When the aqueous cleavage of the Si-O bond of Si(CH3)(OH)2-OSiH3 (a cluster model of a low-k organosilicate) by HCl (3 further explicit waters, etchant at 1 mol/L, its parts already together, associative path) is calculated with DLPNO-CCSD(T)/CBS//B3LYP-D4 plus ωB97M-V/SMD solvation (remark: this method missed its lab check; in ωB97M-V/SMD it lies below a neighboring minimum, so is no barrier from that side), the Gibbs energy of the Si–O cleavage transition state (TS2) at 25 °C measured from the reactants at infinite separation is 83.2 kJ/mol.
We ran transition-state theory on ωB97M-V//r2SCAN+rVV10 on the reaction AsH3(g) → AsH2* + H* (dissociative adsorption; AsH2 goes to the Ga atom and H to the N atom) at two bonded surface atoms (bare Ga and bare N) on clean (10-10)-oriented GaN surface (periodic surface cell, 1.32 nm²) (remark: r2SCAN+rVV10 missed its lab check on barriers; a higher saddle may lie on the way) and found that its log10 of the reaction rate per free site in s⁻¹ from the gas at 1 Torr and 700 °C is 2.5, its log10 of the reaction rate per free site in s⁻¹ from the gas at 1 Torr and 900 °C is 2.7, its log10 of the reaction rate per free site in s⁻¹ from the gas at 1 Torr and 1100 °C is 2.8, its log10[k(700 °C)/s⁻¹], starting from the adsorbed state is 8.8, its log10[k(900 °C)/s⁻¹], starting from the adsorbed state is 9.6 and its log10[k(1100 °C)/s⁻¹], starting from the adsorbed state is 10.1.
We ran ωB97X-D3(BJ) on the pre-reactive complex of Mo(CO)5 and C6H5OH leading to MoH(OC6H5)(CO)5 in the gas phase (singlet; second reactant: a molecular model of a phenolic hydroxyl; surface modeled: an oxidised carbon mask, or a resist) and found that its entropy difference ΔS vs. free reactants (298 K, 1 bar) is -169.4 J/(mol K), its length of the shorter additional bond between the reactants (Mo-C) is 2.65 Å, its Mo–C Mayer bond order (shorter extra bond linking the reactants) is 0.24, its length of the longer additional bond between the reactants (Mo-C) is 2.76 Å, its Mayer BO (Mo-C, longer additional reactant–reactant bond) is 0.18 and its Hirshfeld charge of the first reactant fragment is -0.14 e.
When the elementary step HCHO* → HCO* + H* on CH-covered Ir(111) with 3.9 preadsorbed CH per nm² (cell cross-section 1.03 nm^2) is calculated with harmonic transition-state theory on r2SCAN+rVV10//rev-vdW-DF2 (remark: the same calculation in rev-vdW-DF2 missed its lab check on clean surfaces' barriers; any barrier to entering the layer is left out; the saddle is mainly another motion than the bond's breaking), the log10 of the reactive sticking coefficient at 300 °C, neglecting site blocking by the layer is 0.0.
We ran r2SCAN on near-interface oxygen vacancy in a-Al2O3/a-In3GaZn2O8 (0.4 Å into the amorphous Al2O3 from interface 1, total charge 0, reaction: the O vacancy + H2 → 2 H on its cations) (remark: one path at one site in one model; may include a change elsewhere in the stack; not checked against measurements) and found that its energy change from the isolated neutral site and gaseous H2 to the final state is -0.71 eV.
When loss of one H atom from adsorbed CH3NCCH2 to the surface, forming CH2CNCH2* and H*, on Si-terminated NiSi2(111) is calculated with optB88-vdW//rev-vdW-DF2 (remark: not checked against measurements), the energy of reaction with all species adsorbed separately is 0.71 eV.
When polar orthorhombic (Pca21) HfO2 with La on 6.25% of the cation sites, Y on 6.25% of the cation sites and compensating vacancies on 3.12% of the O sites (stress-free, one quasi-random Hf28La2Y2O62 cell) is calculated with r2SCAN (remark: not checked against measurements), the ε_∞ (mean) is 4.60.
We ran LAK on r2SCAN geometries on an O atom (bonded to 2 In and 2 Zn; 3.59 Å from the defect) at an O vacancy (charge 0; the missing O was bonded to 2 In and 2 Zn; nearest metals Zn at 1.7 Å, In at 2.0 Å, In at 2.1 Å, Zn at 2.4 Å and In at 3.2 Å) in amorphous In-Ga-Zn-O (In:Ga:Zn = 1:1:2) (remark: such values missed their lab check; a learned potential made the glass) and found that its nuclear quadrupole coupling constant C_Q of ¹⁷O is -1.97 MHz.
When F interstitial defect in amorphous InGaZnO4, cooling rate = 3 K/ps (site where it relaxes to a fluoride ion in the -1 charge state, F coordinated to Zn (1.89 Å) and Ga (2.09 Å), Fermi level at the CBM, relative to ½F2) is calculated with HSE06 (relaxed in HSE06) (remark: a learned potential made the glass; not checked against measurements; one site in one model; includes a lasting rearrangement of the glass), the ΔE_f (charge -1) is -2.73 eV.
We ran HISS on oxygen-vacancy–nitrogen complex near the interface of an amorphous Al2O3 film on amorphous InGaZn4O7 (depth in a-InGaZn4O7 = 2.2 Å, relative to interface 1) (remark: one site in one model; a lower structure may be missing; includes a wider rearrangement of the stack; not checked against measurements) and found that its energy change on passivation, atoms exchanged with N2 molecules, Fermi level at midgap of amorphous InGaZn4O7 (negative if exothermic) is 1.79 eV and its energy of reaction for passivation from NH3 with 3/2 H2 given off, Fermi energy at midgap of amorphous InGaZn4O7 (negative = exothermic) is 3.02 eV.
When the first-order saddle point on the gas-phase reaction path from HfI4 + SiH(OSiH3)3 to Hf(Si(OSiH3)3)I3 + HI (singlet path; second reactant: a molecular model of a hydride; surface modeled: silica) is calculated with ωB97X-D3(BJ) (remark: another of the model's groups binds in the highest saddle, which may lie too low), the length of the developing hydrogen–iodine bond is 1.66 Å and the Mayer bond order of the incipient H···I bond is 0.80.
When a 5-layer stack of MoS2 in AbA BcB AbA BcB CaC stacking (stacking sequence read from the bottom up, capital letters denote anions) is calculated with r2SCAN+rVV10 (remark: not checked against measurements), the difference in mean electrostatic potential at the atomic sites (layer 2 minus layer 1, counted from the bottom) is -45.8 mV, the interlayer electron transfer from layer 1 up to layer 2 is 1.69 ×10¹² cm⁻², the difference in mean electrostatic potential at the atomic sites (layer 3 minus layer 2, counted from the bottom) is 54.6 mV, the interlayer electron transfer from layer 2 up to layer 3 is -1.81 ×10¹² cm⁻², the difference in mean electrostatic potential at the atomic sites (layer 4 minus layer 3, counted from the bottom) is -55.8 mV and the interlayer electron transfer from layer 3 up to layer 4 is 1.79 ×10¹² cm⁻².
When the reaction Si-O + HCl → Si-Cl + H-O of one molecule with one Si-O bond in OSG network (SiCOH) of composition Si30C10O55H30 with a third as many CH3 groups as silicon atoms (pre-reaction complex at one 1.62 Å bond chosen for a low-energy transition state, attacked Si bonded to 4 O, leaving O bonded to 2 Si, Si–O–Si angle 122°) is calculated with r2SCAN+rVV10 (remark: the glass is a bond-switching model), the QTAIM charge of the attacked Si center is 3.25 e, the Bader effective charge of the departing O atom is -1.62 e, the q_Bader(Cl of the molecule) is -0.36 e and the Bader effective charge of the H atom that undergoes transfer is 0.34 e.
We ran RPBE on rescaled rev-vdW-DF2 geometries on a single Cu-for-Al substitution 2.1 Å under the mixed Al–Ru termination of RuAl(110) (remark: the same calculation in rev-vdW-DF2 missed its lab check on pure metals) and found that its substitution energy E_sub (Cu on the Al site, elemental solid reference states) is 2.19 eV and its solute segregation energy (zero at the corresponding site 4.2 Å deep, negative where this site is more stable) is 0.02 eV.
When zinc blende AlN with Dy on 4.17% of the cation sites (stress-free, one quasi-random Al46Dy2N48 cell) is calculated with LDA (remark: not checked against measurements), the unit-cell dimension a is 4.377 Å.
When the gas-phase reaction WCl5(NCMe) → WCl5 + MeCN (NCMe: acetonitrile) is calculated with a collision-limit estimate on r2SCAN-D4//PBE0-D3(BJ) (remark: not checked against measurements; spin-orbit coupling is treated only roughly), the log10(k∞,max/s⁻¹) at 200 °C is 8.2, the log10(k∞,max/s⁻¹) at 300 °C is 9.7 and the log10(k∞,max/s⁻¹) at 400 °C is 10.7.
We ran r2SCAN ΔSCF on an In atom (neighbours O at 2.07, 2.09, 2.18 and 2.27 Å; H at 1.79 Å; nearest metal Ga at 3.04 Å; 1.79 Å from the defect) at interstitial H (charge -1; as H on metal; nearest metals In at 1.8 Å, In at 2.1 Å, Ga at 2.9 Å, In at 3.0 Å and Ga at 3.4 Å) in amorphous In-Ga-Zn oxide (In:Ga:Zn = 2:3:1) (remark: not checked against measurements; a learned potential made the glass; usually not the lowest form at this charge; without the cell's charged background, about 0.2 eV higher per unit of positive charge) and found that its In 3d binding energy relative to the average for indium in the defect-free film is -0.42 eV.
We ran r2SCAN+rVV10 on the band of the bend of CH bonded to two C and Hf (the 5th highest in wavenumber of 6 such; 2 modes per cell) at the reacting site after the step O-H* + O-Hf(C5H5)(NMe2)2* → (O)2Hf(C5H5)(NMe2)* + HNMe2 (earlier: HfCp(NMe2)3 binds at O-H and loses NMe2 as HNMe2) on amorphous SiO2 with 4.1 OH per nm² (1.5 nm² cell) (remark: such values missed their lab check in r2SCAN+rVV10; one small patch, and a learned potential made the glass; the product may have lower forms) and found that its harmonic vibrational frequency of the band's lowest mode is 912 cm^-1 and its position of the band's highest-lying mode in the harmonic approximation is 941 cm^-1.
When a Cl atom (in Cl3Mo; bonded to Mo, and to Mo of the surface) of the adsorbed product of the step MoCl4* → MoCl3* + Cl* (earlier: MoCl5 dissociates at its bond to Cl) on bare Mo(110) (coverage 0.89 per nm²) is calculated with PBEsol ΔSCF on r2SCAN+rVV10 geometries (remark: not checked against measurements; the product may have lower forms), the chemical shift of the chlorine 2p3/2 binding energy relative to chlorine bonded to hydrogen in HCl vapour, corrected by adding the work function of the adsorbate-free surface is -3.95 eV.
When the oxidative addition CuI(g) + NH3(g) → CuH(NH2)I(g) is calculated with ωB97M-V//ωB97X-D3(BJ) (remark: this method missed its lab check on activation energies), the 298 K activation enthalpy for the triplet channel measured from the separated-reactant asymptote is 288.0 kJ/mol.
When gaseous Mo(NCMe) (name: (acetonitrile)molybdenum) is calculated with ωB97M-V//ωB97X-D3(BJ), the GS spin multiplicity is 5.
We ran optB88-vdW//PBE0-D3(BJ) on the gas-phase reaction cyclo[CH2CH2CH2CH2CH2CH2CHCH] → cyclo[CH2CH2CH2CH2CH2CHCHCH] + H (remark: not checked against measurements) and found that its molar enthalpy of reaction at 298 K is 333.4 kJ/mol.
We ran r2SCAN-D4//ωB97X-D3(BJ) on the gas-phase dissociative ionization e⁻ + Zr(vinyl)(OMe)3 → Zr(vinyl)(OMe)2 + OCH3⁺ (rearranged) + 2 e⁻ (remark: not checked against measurements) and found that its E_th (thermochemical, 0 K) is 12.11 eV.
We ran HSE06 on a substitutional Mn impurity (Mn_{Ge}) in Ge (remark: an unsure finite-size correction; not converged with the cell's size; spin-orbit coupling matters here, and is left out; less sure for a partly filled d or f shell; this method missed its lab check) and found that its (0/−) thermodynamic transition level above the valence band edge is 0.09 eV and its (0/−) thermodynamic transition level below the conduction band edge is 0.66 eV. As measured, Ge (Fd-3m) has a defect level above the valence band of 0.16 eV (for Mn, 300 K, acceptor) and a defect level below the conduction band of 0.37 eV (for Mn, acceptor, Hall and photoconductivity).